Calculated properties

Formula & Case & Method & Remark & Ea (from the adsorbed state) [eV] & TS energy relative to isolated reactants [eV] & Reverse barrier from an intermediate [eV] \\
\hline
α-cristobalite SiO2(101) at a single-silanol coverage of 4.9 groups/nm² & etch step (*O)3SiBr + HF(g) + H2O(g) → (*O)2SiBrF + *OH + H2O(g) (HF breaking the Si-O back bond, with H2O as the proton's relay), computational cell spanning 1.63 nm² in the surface plane & RPBE//r2SCAN+rVV10 & r2SCAN+rVV10 missed its lab check on barriers & 1.63 & 0.87 & 0.26 \\